Calculated properties

Task: estimate the r2SCAN+D3(BJ) result for a neutral vacant bromine site (VBr) in trigonal ordered Hf0.5Ti0.5Br3 (No. 162) (calculated in a cell of 24 atoms).
Answer: mean density of states in a window of roughly ±0.4 eV centred on E_F 0.307 states/eV per atom, total spin moment per cell 2.998 μB and largest atomic spin magnetic moment 1.268 μB